With r2SCAN+rVV10, we obtain for Rb3OBr (space group Pm-3m) an electron band mass of 0.37 m_0.
Calculations on Pb2(CN2)Br2 (space group C2/m) with r2SCAN+rVV10 yield an electron band mass of 0.61 m_0.
With r2SCAN+rVV10, we obtain for Rb3SmHo2Te6 (space group No. 12) an electron band mass of 0.48 m_0.
Calculations on KCaAlH6 (space group No. 149) with r²SCAN yield an electron band mass of 0.57 m_0.
With r²SCAN, we obtain for AcHS (space group No. 194) an electron band mass of 0.42 m_0.
With r2SCAN+rVV10, we obtain for BaPb2Te3 (space group No. 71) an electron band mass of 0.19 m_0.
With r2SCAN+U, we obtain for MnAlCrO4 spinel (space group No. 74) an electron band mass of 1.10 m_0.
Calculations on CsBe2MnCl8 (space group No. 2) with r2SCAN+U+rVV10 yield an electron band mass of 2.80 m_0.
Calculations on Na2Ag2NiCl6 (space group C2/m) with r2SCAN+U+rVV10 yield an electron band mass of 26.00 m_0.
With r²SCAN, we obtain for BaSrCu4V4O16 (space group No. 122) an electron band mass of 24.00 m_0.
With r2SCAN+rVV10, we obtain for C15H20O3 (space group No. 2) an electron band mass of 11.00 m_0.
With r²SCAN, we obtain for RbKHfO3 (space group No. 15) an electron band mass of 0.48 m_0.
Calculations on Na2UGeSe4 (space group P2/m) with r2SCAN+rVV10 yield an electron band mass of 5.70 m_0.
Calculations on Fr2NaAmBr6 (space group No. 225) with r2SCAN+rVV10 yield an electron band mass of 4.60 m_0.
With r2SCAN+rVV10, we obtain for LaAc2P3 (space group No. 71) an electron band mass of 0.18 m_0.
Calculations on RbRa2IO6 (space group No. 148) with r²SCAN yield an electron band mass of 0.47 m_0.
Calculations on Tb2O3 (terbium sesquioxide) (space group No. 12) with r²SCAN yield an electron band mass of 1.20 m_0.
With r2SCAN+rVV10, we obtain for H3SI (space group No. 160) an electron band mass of 0.70 m_0.
With r²SCAN, we obtain for Sr3N2 (tristrontium dinitride) (space group No. 206) an electron band mass of 0.27 m_0.
With r²SCAN, we obtain for Ca2B8O13(OH)2 (space group P-1) an electron band mass of 0.66 m_0.
Calculations on Y3BiO7 (space group No. 2) with r²SCAN yield an electron band mass of 0.87 m_0.
With r2SCAN+U, we obtain for rutile NiF2 (space group P42/mnm) an electron band mass of 2.50 m_0.
With r2SCAN+rVV10, we obtain for Tl2RuBrCl5 (space group No. 42) an electron band mass of 5.40 m_0.
Calculations on CoAsS (cobalt arsenic sulfide) (space group No. 198) with r²SCAN yield an electron band mass of 2.90 m_0.